First-principles data

## Ga2AsSb in P3m1, no. 156
DFT (PBEsol) results
remark: doubtful
mean distance to the closest neighbouring atom: 2.506 Å

## HfMoB2 in Amm2, no. 38, cell parameters taken from TaMoB2
DFT (r2SCAN) results
mean distance to the closest neighbouring atom: 2.094 Å
average distance from the Hf site to its 7 nearest neighbors: 2.412 Å

## Cd6Se4TeS in Cm, no. 8, cell parameters taken from Hg6Se4TeS
DFT (r2SCAN) results
mean distance to the closest neighbouring atom: 2.650 Å
average distance from the Cd site to its 4 nearest neighbors: 2.689 Å

## ZnHgO2 in C2/c, no. 15, (001) in-plane biaxial strain of -4.5%, no out-of-plane cell relaxation
DFT (r2SCAN) results
mean distance to the closest neighbouring atom: 1.987 Å
shortest Hg–neighbor distance in the first coordination shell: 1.971 Å
longest center-to-vertex distance in the Hg coordination polyhedron: 1.971 Å